Simulation summary

Crystal, System, Functional, Remark, Log10 of the uptake rate on TiN(100) over that on Si3N4 (150 °C), Log10 of the uptake rate on TiN(100) over that on Si3N4 (250 °C), Log10 of the uptake rate on TiN(100) over that on Si3N4 (350 °C)
bare TiN(100) surface relative to an amorphous Si3N4 surface with NH2 and NH densities of 4.3 and 4.3 nm⁻², "initial uptake of (1-ethyl-1,4-cyclohexadiene)(ethylbenzene)ruthenium after the inhibitor acetylacetone (enol) (100 Pa; a full layer wherever it stays), 10 Pa precursor partial pressure", transition-state theory on optB88-vdW//r2SCAN+rVV10 (no better than guessing on published processes), "r2SCAN+rVV10 missed its lab check on sticking probabilities; first steps on ideal surfaces, not a film's selectivity; one patch of a glass that a learned potential made; the slab has a lower form; this approach missed its lab check on selectivity; uptake on Si3N4 is rough; uptake on TiN(100) may be too low", -30.5, -25.0, -21.2